formula & symmetry & functional & volume [Å³ per atom] \\
\hline
CaNiCN & P4/nmm, no. 129 & r2SCAN & 11.0 \\
MgC2 (magnesium carbide) & C2/m, no. 12 & PET-OMAD-S (machine-learned potential) & 11.9 \\